cubic Ba2TiSnO6 [Fm-3m, No. 225], partner: Ag(001) by r2SCAN meta-GGA → work of adhesion to Ag(001) by r2SCAN 0.93 J/m², wetting ratio with Ag(001) by r2SCAN 0.46